PBEsol run on Rb2VBr6 (rubidium vanadium bromide) (Fm-3m), Rb_i^{0} defect, 36-site supercell finished: maximum host-atom displacement Δr_max = 1.450 Å